Computed values

- NbTa4Mo [P3m1, no. 156]: PET-OMat-S (machine-learned potential) single-crystal elastic constant C44 40.85 GPa, Poisson's ratio ν_H in the Hill approximation 0.421, v_L (polycrystal) 4.063 km s⁻¹, speed of sound (shear waves, polycrystal) 1.500 km s⁻¹, Debye characteristic temperature from elastic data 194.3 K
- Cd2HfO4 [C2/m, no. 12]: PET-MAD-S 1.6 (machine-learned potential) frequency of the lowest Γ-point optical mode (negative values denote imaginary frequencies) 59.41 1/cm
- Au4AgIn [C2/m, no. 12]: MACE-MPA-0 (machine-learned potential) frequency of the lowest Γ-point optical mode (negative values denote imaginary frequencies) 47.95 1/cm
- BaLuTe2 [P4/mmm]: HSE06 (remark: doubtful: it includes the strain energy of another functional's geometry) ΔH_f -1.4 eV per atom
- Hf2MoRu [P4/mmm, no. 123]: r2SCAN electronic density of states near the Fermi level (within about 0.2 eV) 0.808 states/eV per atom, average Fermi velocity 5.133 10⁵ m/s, direction-averaged ω_p 6.444 eV, intraband plasma energy for polarisation parallel to the basal plane 6.657 eV, unscreened plasma frequency along c 5.995 eV, orientation-averaged ρλ product 7.592 10⁻¹⁶ Ω m²
- BaZnSn [P63/mmc]: r²SCAN-L electronic density of states near the Fermi level (within about 0.2 eV) 0.228 states/eV per atom
- KTlS [P3m1, no. 156]: SCAN+rVV10 direction-averaged hole mass m_h (harmonic mean) 1.032 m_e
- ordered Ba0.5Sr0.5Te [R-3m, no. 166], +3% uniaxial deformation along [11-20]: PBEsol+D3 mean atomic volume 38 Å^3/atom